First-principles data

We ran r²SCAN on the (0001) surface of TiSnS2 (R-3m) and found that its surface energy γ is 0.30 J/m².

When the (101) facet of TiGe₁₁N₁₆ (Pm, monoclinic) is calculated with r²SCAN (remark: may be polar), the surface energy γ is 1.60 J/m².